DFT results

We ran HSE on Hf5TiS6 (P-62m) (+2% biaxial strain in the (0001) plane, other dimensions held) and found that its lowest optical-branch frequency at the BZ center (negative for an imaginary mode) is 123.5 cm⁻¹.
We ran GGA-PBEsol on MgSc2SiO6 (R-3) and found that its lowest optical-branch frequency at the BZ center (negative for an imaginary mode) is 218.9 cm⁻¹, its relative permittivity ε_r (electronic contribution, averaged over directions) is 4.262, its isotropic average of the lattice thermal conductivity tensor at room temperature is 10.47 W/m-K, its κ_L perpendicular to c at room temperature is 11.11 W/m-K, its κ_L along the c axis at room temperature is 9.209 W/m-K and its κ_l,avg (300 K, no isotope scattering) is 10.51 W/m-K.
When In4NSb3 (P3m1) is calculated with r²SCAN, the lowest optical-branch frequency at the BZ center (negative for an imaginary mode) is 25.32 cm⁻¹.
We ran GGA-PBEsol on AgAl7 (Cmmm) and found that its lowest optical-branch frequency at the BZ center (negative for an imaginary mode) is 81.44 cm⁻¹.
When LiSc2NbO6 (R3) ((0001)-plane biaxial strain: +1.5%) is calculated with r²SCAN, the lowest optical-branch frequency at the BZ center (negative for an imaginary mode) is 160.0 cm⁻¹.
We ran MACE-MPA-0 (machine-learned potential) on RbLiCd3O4 (Cm) and found that its lowest optical-branch frequency at the BZ center (negative for an imaginary mode) is 54.22 cm⁻¹.
We ran GGA-PBEsol on Sc2CSb (P6_3/mmc) (using the Ti2CSb cell parameters) and found that its lowest optical-branch frequency at the BZ center (negative for an imaginary mode) is 90.75 cm⁻¹.
We ran BEEF-vdW on VW2 (I4/mmm) and found that its lowest optical-branch frequency at the BZ center (negative for an imaginary mode) is 161.0 cm⁻¹.